Calculated properties

Crystal	Symmetry	Theory	Modulus of elasticity in shear [GPa]	Young's modulus [GPa]
Hf3Se2	P63/mmc	r2SCAN+rVV10	80	201
MoRu3P2	Pmc21	r2SCAN meta-GGA	124	323
Sr3Bi4	Cmcm	r2SCAN meta-GGA	16	42
ScNbP	Pnma	r2SCAN meta-GGA	96	236
Li2TaO3	Immm	r2SCAN meta-GGA	107	262
Li2HgSnSe4	Pc	r2SCAN+rVV10	13	33
Ti2Ni3Si	P63/mmc	r2SCAN meta-GGA	108	273
Sc3Te2S2	R-3m	r2SCAN+rVV10	30	73
Sc7W12TcO48	P1	r2SCAN meta-GGA	25	61
Cd2Si2AsP3	C2	r2SCAN+rVV10	40	103
NbMn2Pd9	P4/mmm	r2SCAN meta-GGA	68	180
ZrTaN3	Pnma	r2SCAN meta-GGA	150	382